[r2SCAN+rVV10] α-quartz SiO2(0001) (9.7 geminal silanols per nm²) with adsorbed Si2Cl6, molecularly adsorbed at 0.70 per nm² (remark: this method missed its lab check): adsorption energy E_ads (negative = exothermic) = -0.55 eV